DFT results

Compound; Symmetry; Functional; Result
C3H5N2NaO4S; P21/c, No. 14; r²SCAN+rVV10 shifted to the HSE06 gap; "long-wavelength refractive index 1.64; high-frequency dielectric constant 2.70; index of refraction at 589 nm 1.66; double refraction at long wavelengths 0.121; birefringence (λ = 589 nm) 0.131; Abbe value 45"
NiCu3; P63/mmc, No. 194; r²SCAN; "real part ε_1 of the complex permittivity for 633 nm light -9.6; ε″(633 nm) 20"
RbFeRuCl6; C2, No. 5; r²SCAN+U+rVV10; "nearest-neighbour Ru–Cl distance 2.35 Å; nearest-neighbour Fe–Cl distance 2.46 Å; nearest-neighbour Rb–Cl distance 3.23 Å"
SrFeIrO6; P312, No. 149; r²SCAN+U; "absolute local spin moment on Fe including SOC 3.41 μB; absolute local spin moment on Ir including SOC 0.94 μB"
Cs3RbCo2Br8; P-3m1, No. 164; HSE06; calculated minimum direct band gap 4.27 eV
La5YIn4; P4/mmm, No. 123; r²SCAN; formation energy -0.5 eV atom⁻¹
CoIr2; C2/m; r²SCAN; "smallest iridium–iridium separation d_min 2.57 Å; smallest cobalt–cobalt separation d_min 2.60 Å; nearest-neighbour Co–Ir distance 2.61 Å"
ScNi4; C2/m, No. 12; r²SCAN; "resistivity × MFP, worst axis 14.9 ×10⁻¹⁶ Ω m²; current spin polarization 21 %"